Crystal	Case	Method	Remark	Energy of the heaped or upright form less the flat-lying form [eV]
molybdenum cluster (n = 5) on a bare TiN(100) substrate	unreacted with the surface	PBEsol	the same calculation in r2SCAN+rVV10 missed its lab check	-0.26
4-atom Au cluster on clean Si(100), p(2×2) asymmetric-dimer reconstruction	unreacted with the surface	PBEsol	the same calculation in r2SCAN+rVV10 missed its lab check; may include a change of the surface itself; rests on an intact structure that is metastable against reacting with the surface	1.02
Co_3 on α-cristobalite SiO2(101) with 4.9 F/nm²	unreacted with the surface	rev-vdW-DF2	the same calculation in r2SCAN+rVV10 missed its lab check; rests on an intact structure that is metastable against reacting with the surface; the flat form isn't level	0.04
Pt_n (n = 5) on O-precovered Ru(0001) (¼ ML O in hcp hollows, 2×2 periodicity)	unreacted with the surface	r²SCAN+rVV10	this method missed its lab check; a larger cell may hold a lower, longer shape; rests on an intact structure that is metastable against reacting with the surface; the slab's magnetism may be an artefact	0.60
supported Pd_4 cluster on bare α-Al2O3(0001)	unreacted with the surface	r²SCAN+rVV10	this method missed its lab check; the flat form isn't level	0.28